First-principles data

We ran r2SCAN molecular dynamics on one impact of a neutral 15 eV Ar atom on free-standing single-layer hexagonal BN (0° incidence (along the normal), aimed 0.1 Å from the top B atom, passing a top B at 0.10 Å and a top N at 1.38 Å, slab temperature 0 K, depths from the uppermost host atom, positive into the slab) (remark: one trajectory, not a mean) and found that its distance between the projectile and the closest atom at time 1.3 fs is 3.49 Å, its distance between the projectile and the closest atom at time 8.9 fs is 2.84 Å, its distance between the projectile and the closest atom at time 16.6 fs is 2.22 Å, its distance between the projectile and the closest atom at time 26.2 fs is 1.62 Å, its distance between the projectile and the closest atom at time 29.8 fs is 1.54 Å and its distance between the projectile and the closest atom at time 61.9 fs is 2.97 Å.
We ran r2SCAN molecular dynamics on one impact of a neutral 5 eV Cl atom on bare m-HfO₂(1̄11) surface (normal incidence, impact parameters 0.80 Å to O (1.2 Å deep) and 1.59 Å to Hf (1.2 Å deep), slab at 0 K, depth measured from the topmost host atom, positive inward) (remark: one trajectory, not a mean) and found that its distance between the projectile and the closest atom at time 83.7 fs is 2.56 Å, its distance between the projectile and the closest atom at time 104.7 fs is 2.77 Å, its distance between the projectile and the closest atom at time 146.4 fs is 2.83 Å, its distance between the projectile and the closest atom at time 211.6 fs is 2.39 Å, its distance between the projectile and the closest atom at time 322.6 fs is 2.36 Å and its distance between the projectile and the closest atom at time 406.6 fs is 2.43 Å.
When one impact of a neutral 50 eV Ar atom on p(2×1)-O/Mo(110) with O at 0.5 ML in 3-fold hollow sites (normal impact, in-plane distance from the aim point 0.72 Å for O (height 1.1 Å) and 0.97 Å for Mo (depth 0.1 Å), sample at 0 K, depths referenced to the topmost host atom, negative outward) is calculated with r2SCAN molecular dynamics (remark: one trajectory, not a mean), the distance between the projectile and the closest atom at time 0.8 fs is 3.30 Å, the distance between the projectile and the closest atom at time 5 fs is 2.67 Å, the distance between the projectile and the closest atom at time 9.2 fs is 2.06 Å, the distance between the projectile and the closest atom at time 13.6 fs is 1.56 Å, the distance between the projectile and the closest atom at time 18.5 fs is 1.39 Å and the distance between the projectile and the closest atom at time 26 fs is 1.52 Å.
We ran r2SCAN molecular dynamics on one impact of a neutral 15 eV Ar atom on a-Si₃N₄ with F and NH (rearranged structure) (incident along the surface normal, impact point 0.1 Å from the centre of the widest gap among the topmost atoms, path 0.24 Å from H at 1.7 Å below the top and 0.37 Å from N at 2.5 Å below the top, substrate at 0 K, depths relative to the highest host atom, positive downward) (remark: one trajectory, not a mean; a learned potential made the glass) and found that its distance between the projectile and the closest atom at time 1.3 fs is 2.97 Å, its distance between the projectile and the closest atom at time 8.8 fs is 2.33 Å, its distance between the projectile and the closest atom at time 16.3 fs is 1.77 Å, its distance between the projectile and the closest atom at time 24.3 fs is 1.77 Å, its distance between the projectile and the closest atom at time 29.4 fs is 1.96 Å and its distance between the projectile and the closest atom at time 36.6 fs is 2.13 Å.
When one impact of a neutral 25 eV Ar atom on low-quartz SiO₂(0001) with 9.7 geminal silanol groups per square nanometre (incident along the normal, aimed at a point 0.1 Å from the highest Si atom, on a line that passes 1.36 Å from O at the top and 1.42 Å from O 0.2 Å below the top, slab at 0 K, depths below the host's highest atom, negative above it) is calculated with r2SCAN molecular dynamics (remark: one trajectory, not a mean), the distance between the projectile and the closest atom at time 1.2 fs is 3.31 Å, the distance between the projectile and the closest atom at time 7.1 fs is 2.73 Å, the distance between the projectile and the closest atom at time 13 fs is 2.22 Å, the distance between the projectile and the closest atom at time 20.4 fs is 1.88 Å, the distance between the projectile and the closest atom at time 27.6 fs is 1.64 Å and the distance between the projectile and the closest atom at time 32.1 fs is 1.68 Å.
We ran r2SCAN molecular dynamics on one impact of a neutral 25 eV Ar atom on clean Si(100) (p(2×2), buckled dimers) (at 75° polar incidence onto a 0 K slab, trajectory passing 1.56 Å from Si at the top and 1.55 Å from Si 0.7 Å lower, depths measured from the host's highest atom, positive downward, negative above) (remark: one trajectory, not a mean) and found that its distance between the projectile and the closest atom at time 1.2 fs is 3.85 Å, its distance between the projectile and the closest atom at time 7.1 fs is 3.78 Å, its distance between the projectile and the closest atom at time 13 fs is 3.83 Å, its distance between the projectile and the closest atom at time 18.9 fs is 3.98 Å, its distance between the projectile and the closest atom at time 24.8 fs is 4.00 Å and its distance between the projectile and the closest atom at time 30.7 fs is 3.41 Å.
We ran r2SCAN molecular dynamics on one impact of a neutral 25 eV Ar atom on WS₂ (monolayer) (normal incidence, aimed 0.1 Å from the center of the widest gap in the top layer, impact parameters 1.73 and 1.87 Å to two top-layer S atoms, slab temperature 0 K, depth measured from the topmost host atom (negative above it)) (remark: one trajectory, not a mean) and found that its distance between the projectile and the closest atom at time 80.7 fs is 2.44 Å, its distance between the projectile and the closest atom at time 164.4 fs is 2.52 Å, its distance between the projectile and the closest atom at time 195.8 fs is 2.65 Å, its distance between the projectile and the closest atom at time 204.8 fs is 3.21 Å and its distance between the projectile and the closest atom at time 222.1 fs is 4.16 Å.
When one impact of a neutral 5 eV H atom on clean amorphous Al₂O₃ surface (normal incidence, impact parameters 0.79 Å to O (0.6 Å deep) and 0.88 Å to Al (1.2 Å deep), slab at 0 K, depth measured from the topmost host atom, positive inward) is calculated with r2SCAN molecular dynamics (remark: one trajectory, not a mean; a learned potential made the glass), the distance between the projectile and the closest atom at time 12.9 fs is 1.36 Å, the distance between the projectile and the closest atom at time 15.3 fs is 1.92 Å, the distance between the projectile and the closest atom at time 17.7 fs is 2.18 Å, the distance between the projectile and the closest atom at time 20 fs is 2.42 Å and the distance between the projectile and the closest atom at time 22.3 fs is 2.78 Å.
When one impact of a neutral 25 eV H atom on monolayer of WSe2 (incident along the normal, on a line that passes 0.51 Å from Se at the top and 1.48 Å from W 1.7 Å below the top, slab at 0 K, depths below the host's highest atom, negative above it) is calculated with r2SCAN molecular dynamics (remark: the pseudopotentials make the closest collision's repulsion too low; one trajectory, not a mean), the distance between the projectile and the closest atom at time 0.1 fs is 3.15 Å, the distance between the projectile and the closest atom at time 1 fs is 2.53 Å, the distance between the projectile and the closest atom at time 1.9 fs is 1.92 Å, the distance between the projectile and the closest atom at time 2.9 fs is 1.32 Å, the distance between the projectile and the closest atom at time 4.1 fs is 0.82 Å and the distance between the projectile and the closest atom at time 5.2 fs is 1.29 Å.
When one impact of a neutral 25 eV Xe atom on bare TiN(100) (incident along the normal, aimed at a point 0.1 Å from the highest Ti atom, on a line that passes 0.10 Å from Ti 0.2 Å below the top and 0.10 Å from N 2.2 Å below the top, slab at 0 K, depths below the host's highest atom, negative above it) is calculated with r2SCAN molecular dynamics (remark: one trajectory, not a mean), the distance between the projectile and the closest atom at time 61.8 fs is 2.16 Å, the distance between the projectile and the closest atom at time 102.6 fs is 2.32 Å, the distance between the projectile and the closest atom at time 157.2 fs is 2.75 Å, the distance between the projectile and the closest atom at time 177 fs is 2.83 Å, the distance between the projectile and the closest atom at time 196.6 fs is 3.19 Å and the distance between the projectile and the closest atom at time 234.9 fs is 4.47 Å.